Computed values

Task: estimate the DFT-r2SCAN result for K7Te8 (P2/m).
Answer: net spin moment 0.0 μB per atom

Task: estimate the DFT-PBE result for LaIrC₂ (lanthanum iridium carbide) (P4₁, #76).
Answer: E_f -0.3 eV atom⁻¹

Q: What does rev-vdW-DF2 give for RbCu2I3 (Cmcm)?
A: The V/N is 34 Å³/atom.

Task: estimate the DFT-r2SCAN result for Cs₂TlCl₅ (cesium thallium chloride) (P4/mmm, #123).
Answer: E_f -1.7 eV atom⁻¹

Q: What does DFT-r2SCAN give for melilite-type Ba₂ZnGe₂OS₆?
A: The net spin moment is 0.0 μB per atom.

Task: estimate the DFT-r2SCAN result for WFe₄NiAl₄ intermetallic (P4/nmm, #129).
Answer: signed distance to the hull of all other phases (positive above) 47 meV/atom and D(EF) 0.23 per eV per atom

Q: What does r²SCAN+rVV10 give for Li2Mn(OH)6 (P1)?
A: The V/N is 7 Å³/atom.

Task: estimate the DFT-HSE06 result for RbYb₂Br₅ (rubidium ytterbium bromide) (I4/mcm, #140).
Answer: theoretical smallest valence-to-conduction band separation at the same k-point 3.45 eV

Task: estimate the DFT-r2SCAN result for BaMg₃SiN₄ (P1̄, #2).
Answer: theoretical density 4.05 g/cm3 and crystal binding energy relative to isolated atoms 4.52 eV atom⁻¹

Task: estimate the r²SCAN+U result for LiMn₂Ti₃O₈ (lithium manganese titanium oxide) (C2/m, #12).
Answer: theoretical smallest valence-to-conduction band separation at the same k-point 0.65 eV

Task: estimate the DFT-r2SCAN result for BaPa2O6 (P-62m).
Answer: E_f -3.4 eV atom⁻¹

Task: estimate the DFT-HSE06 result for PbCu2SiS4 (P3121).
Answer: theoretical electronic band gap 2.3 eV
In experiments on PbCu2SiS4 (α, trigonal), the band gap is 1.69 eV.

Q: What does DFT-r2SCAN give for SrAc₂P₂ (strontium actinium phosphide) (P4/nmm, #129)?
A: The theoretical density is 5.46 g/cm3, the crystal binding energy relative to isolated atoms is 4.52 eV atom⁻¹ and the D(EF) is 0.279 per eV per atom.

Task: estimate the r²SCAN+rVV10 result for AuScP₂Se₆ (P3̄1c, #163).
Answer: theoretical smallest valence-to-conduction band separation at the same k-point 1.32 eV

Task: estimate the r²SCAN+rVV10 result for potassium dititanate (K₂Ti₂O₅) (C2/m, #12).
Answer: elastic shear modulus 35 GPa and Young's modulus E 89 GPa

Q: What does DFT-r2SCAN give for Hg₂AsF₆ (Cmmm, #65)?
A: The V/N is 21 Å³/atom.

Task: estimate the r²SCAN+rVV10 result for bismuth platinate pyrochlore.
Answer: E_f -1.0 eV atom⁻¹

Q: What does r²SCAN+U+rVV10 give for Rb3Fe2Br2Cl7 (C2/m)?
A: The signed distance to the hull of all other phases (positive above) is -5 meV/atom.

Task: estimate the DFT-r2SCAN result for Ti₇O₁₀ (titanium oxide) (C2/m, #12).
Answer: net spin moment 0.0 μB per atom

Q: What does DFT-HSE06 give for Cs₃LiSn₄ intermetallic (P1̄, #2)?
A: The theoretical smallest valence-to-conduction band separation at the same k-point is 1.46 eV.

Q: What does DFT-r2SCAN give for erbium cobaltite (ErCoO₃) (Pnma, #62)?
A: The theoretical density is 9.11 g/cm3 and the signed distance to the hull of all other phases (positive above) is -19 meV/atom.

Q: What does DFT-PBE give for half-Heusler ZrNiBi?
A: The E_f is -0.3 eV atom⁻¹.

Q: What does DFT-r2SCAN give for Pt₂FeGa intermetallic (I4/mmm, #139)?
A: The E_f is -0.5 eV atom⁻¹.

Q: What does DFT-r2SCAN give for Mn₃FeSnSb (manganese iron tin antimonide) (Pmm2, #25)?
A: The V/N is 18 Å³/atom.